We ran r2SCAN+rVV10 on an isolated slab with 6 metal-atom layers built from bulk P42/nmc ZrO2 in the (001) orientation (indexed with a = 3.6 Å, b = 3.6 Å, c = 5.2 Å, clean slab biaxially strained by -3%) (remark: not checked against measurements) and found that its mean cation Bader charge in cation layer 1 (counted from the surface, mean of both faces) is 2.59 e, its mean cation Bader charge in cation layer 2 (counted from the surface, mean of both faces) is 2.66 e and its mean cation Bader charge in cation layer 3 (counted from the surface, mean of both faces) is 2.67 e.

When wurtzite AlN alloyed with Sc at 41.7% of the cation sites ((0001) film, -1% biaxial strain, one Al28Sc20N48 SQS) is calculated with HSE06 on r2SCAN+rVV10 geometries (remark: this method missed its lab check), the calculated band gap (counting any defect levels) is 4.7 eV.

We ran r2SCAN on germanium (Fd-3m, #227) (tensile loading in the [100] direction, uniaxial stress state) and found that its lowest phonon frequency (over a small supercell's wavevectors without the translations, negative if imaginary, at 22.5% tensile strain) is 1.73 THz.

We ran RPBE//r2SCAN+rVV10 on the etch step (*Ge)SiF3 + *Ge-F → *Ge + *Ge + SiF4(g) (SiF4 leaving, with a neighbour's F; once the site has reacted with 2 F2; Ge in place of three of the site's Si neighbours) on Si(100)-(2×1):F with one F on each dimer atom (surface unit cell of 1.18 nm²) (remark: not checked against measurements) and found that its reaction energy (to the adsorbed products, before desorption) is -1.22 eV.

We ran ωB97M(2)//PBE0-D3(BJ) on the gas-phase reaction [LuH3]2 → 2 LuH3 (remark: not checked against measurements) and found that its dissociation enthalpy at 298 K is 264.5 kJ/mol.

We ran r2SCAN-D4//ωB97X-D3(BJ) on the gas-phase dissociative electron attachment e⁻ + B(CH2tBu)Cl2 → BCl2 + CH2tBu⁻ (remark: not checked against measurements) and found that its thermochemical threshold energy at 0 K is 4.05 eV.

When SiH2N(CH3)2 on Ni-terminated δ-Ni2Si(100), axes b < a < c is calculated with optB88-vdW//rev-vdW-DF2 (remark: the same calculation in rev-vdW-DF2 missed its lab check), the formation energy (against CH4(g), NH3(g), SiH4(g) and H2(g)) is -0.65 eV.

When an extra Cu atom in amorphous Zn2SiO4 (charge +2, Fermi level at mid-gap, mean over cells' lowest sites) is calculated with r2SCAN+rVV10 on r2SCAN geometries (remark: not checked against measurements; a learned potential made the glass), the solution energy (against bulk Cu) is 0.52 eV and the solution energy (against a free Cu atom) is -3.62 eV.

We ran transition-state theory on rev-vdW-DF2//r2SCAN+rVV10 on H2 adsorbed on methylated amorphous SiO2 (a model of SiOCH), with 2.8 Si-CH3 and 1.4 OH per nm², carrying the product of O-H* + MoF6 → O-MoF5* + HF (1.45 nm² cell, gas at 10 Pa) (remark: not checked against measurements; one patch of a glass that a learned potential made; the slab may have a lower form) and found that its log10 of the equilibrium fractional coverage by the intact molecule, ignoring reactions (250 °C) is -7.0.

We ran r2SCAN+rVV10 on an O dangling bond backed by a single Hf near the interface of amorphous HfO2 deposited on monolayer WS2 (1.4 Å into the amorphous HfO2 from interface 1, total charge 0, reaction: O-H + H′2 → O-H′ + HH′) (remark: one path at one site in one model; not checked against measurements) and found that its energy of the initial state relative to the neutral passivated site alone and H2 in the gas is -0.04 eV and its energy of the final state relative to the neutral passivated site alone and H2 in the gas is 0.03 eV.

We ran HSE06 on a nitrogen-on-silicon antisite in β-trisilicon tetranitride (P63/m, #176) (total magnetic moment 1 μB for q = +2 and 0 μB for q = +1) (remark: a lower electronic state was found; one vibration describes it poorly; such barriers missed their lab check, and real ones can be far lower) and found that its classical capture barrier from the configuration-coordinate curves (hole capture at charge +1) is 0.55 eV.

When CaZn2Ge2 (I4/mmm, #139) (r2SCAN lattice parameters and atomic positions) is calculated with r2SCAN + Boltzmann transport with a constant mean free path (remark: this method missed its lab check; a component's sign depends on the scattering that is assumed; the bands' parts of the mean Hall coefficient nearly cancel, so unequal scattering could change even its sign), the ordinary weak-field Hall coefficient at 295 K (negative if electron-like) (field along a) is 2.25 ×10⁻¹⁰ m³/C, the ordinary weak-field Hall coefficient at 295 K (negative if electron-like) (field along c) is -1.23 ×10⁻¹⁰ m³/C and the ordinary weak-field Hall coefficient at 295 K (negative if electron-like) (averaged over directions) is 1.09 ×10⁻¹⁰ m³/C.

When a Zn atom (bonded to 5 O; to 4 O without the defect; 2.60 Å from the defect) at interstitial H (charge -1; as a hydroxyl; nearest metals Zn at 2.4 Å, Zn at 2.6 Å, Zn at 2.6 Å, Ga at 2.7 Å and In at 2.7 Å) in a-InGaZnO (In:Ga:Zn = 1:1:4) is calculated with HSE06 on r2SCAN geometries (remark: such values missed their lab check; a learned potential made the glass; the structure isn't a minimum in HSE06; it may ionize in a larger cell; metals trap two of the electrons, and in HSE06 such forms are almost never as stable as charge +1), the quadrupole coupling C_Q of ⁶⁷Zn is -21.1 MHz.

We ran r2SCAN + a Boltzmann size-effect model on Cu3Au-type VIr3 (J ⟂ [100] within the (001) surface plane, single crystal, Fuchs-Sondheimer-type diffuse surfaces with p = 0) (remark: not checked against measurements; its bulk resistivity comes from a calculation that missed its lab check) and found that its square-wire resistivity at 295 K (5 nm wide) is 33.7 μΩ cm, its square-wire resistivity at 295 K (10 nm wide) is 22.1 μΩ cm and its square-wire resistivity at 295 K (20 nm wide) is 16.3 μΩ cm.

We ran rev-vdW-DF2 on Al(CH3CH(CH2)CH3)(acac) adsorbed on Al/Sc-terminated Al3Sc(111) (acac: acetylacetonate) (remark: this method missed its lab check) and found that its formation energy (against Al(s), CH4(g), H2O(g) and H2(g)) is 4.58 eV.

We ran PBEsol on r2SCAN+rVV10 geometries on an isolated slab with 8 metal-atom layers built from bulk P42/nmc Hf0.5Zr0.5O2 in the (112) orientation (hkl relative to a 3.6 Å × 3.6 Å × 5.2 Å cell, alternating Hf and Zr cation planes, each surface covered with 3 NH3 per 37 Å² cell) (remark: not checked against measurements; it may have no barrier to the lower form; some molecules are loosely bound and turn easily; sensitive to the arrangement of H; only metastable) and found that its magnitude of the difference between its faces' vacuum levels is 0.02 eV.

When copper incorporated on the indium sublattice in c-indium sesquioxide (In site symmetry S6, defect charge 0, unpaired e⁻: 2) is calculated with HSE06 (partly with r2SCAN force constants) + T-matrix and Boltzmann transport (remark: the same calculation in r2SCAN missed its lab check; leaves out scattering by the defect's spin or reorientation), the lattice thermal conductivity at 300 K (1e17 defects/cm³) is 12.8 W/(m K), the lattice thermal conductivity at 300 K (1e18 defects/cm³) is 12.8 W/(m K), the lattice thermal conductivity at 300 K (1e19 defects/cm³) is 12.7 W/(m K), the lattice thermal conductivity at 300 K (1e20 defects/cm³) is 12.3 W/(m K) and the lattice thermal conductivity at 300 K (1e21 defects/cm³) is 10.1 W/(m K).

When the second intermediate in the aqueous cleavage of the Si-N bond of Si(NHSiH3)2(OH)-NHSiH3 (a cluster model of silicon nitride) by water (helped by NH4⁺) (3 further explicit waters, etchant at 1 mol/L, associative path; at this point: adduct) is calculated with ωB97M-V/SMD//B3LYP-D4, the Si-N Wiberg bond order (bond to the leaving group) is 0.34, the intrinsic atomic orbital charge on the central Si is 1.76 e and the intrinsic atomic orbital charge on the leaving N is -0.94 e.

We ran r2SCAN on an H atom (of a hydroxyl; nearest O at 0.971 and 2.41 Å; its O has Zn at 2.03 Å (which has 4 O), In at 2.25 Å (6 O), In at 2.33 Å (6 O)) at interstitial H (charge +1; as a hydroxyl; nearest metals Zn at 2.4 Å, Zn at 2.6 Å, In at 2.7 Å, In at 2.9 Å and Zn at 3.0 Å) in a-InGaZnO (In:Ga:Zn = 5:1:6) (remark: such values missed their lab check, which had only other elements; a learned potential made the glass) and found that its quadrupole coupling C_Q of ²H is 0.287 MHz and its field-gradient asymmetry η is 0.02.

We ran LDA on polar orthorhombic (Pca21) Hf0.5Zr0.5O2 with Y on 6.25% of the cation sites and compensating vacancies on 1.56% of the O sites ((001) film at +3% biaxial strain, one quasi-random Hf15Zr15Y2O63 cell, lowest unconstrained path found for polarization reversal in 32 formula units) (remark: not checked against measurements; the path passes a structure below both polar states; its saddle is one of uniform reversal) and found that its switching barrier is 19.6 meV per formula unit.

When the reaction Al (second layer) + Si (top layer) → Al (top layer) + Si (second layer) (direct exchange between the top two layers; the two bonded atoms swap places directly, with no adatom or vacancy to help) on 2×1 reconstruction of the clean Si(001) surface (surface cell area 2.36 nm²) is calculated with r2SCAN+rVV10, the zero-point correction to the activation barrier is -0.05 eV and the zero-point correction to the reaction energy is 0.01 eV.

When one Xe atom in hydrogen-containing amorphous carbon (36 at.% H, cell formula C96H54) (guest stationary in the most stable position of one cell, its centre 2.62 Å from the nearest atom of the empty glass, nearest guest–host pair Xe–H at 2.72 Å) is calculated with r2SCAN+rVV10 (remark: the glass is a bond-switching model), the Bader charge of Xe is 0.03 e, the largest displacement of an atom of the glass is 0.12 Å and the strain energy of the glass is 0.03 eV.

We ran HSE06 on r2SCAN geometries (VASP) on Bi solute atom at an P lattice site, coherent TB on (111), in indium(III) phosphide (F-43m, #216) (rotation twin, q = 0) (remark: not checked against measurements) and found that its segregation energy (on the site nearest the fault plane, negative if bound) is -0.006 eV.

We ran r2SCAN on oxygen incorporated on the phosphorus sublattice in 3C-gallium(III) phosphide and found that its Bader charge of the O atom (defect charge +1) is -1.27 e, its Bader charge of the O atom (defect charge 0) is -1.28 e and its Bader charge of the O atom (defect charge -1) is -1.29 e.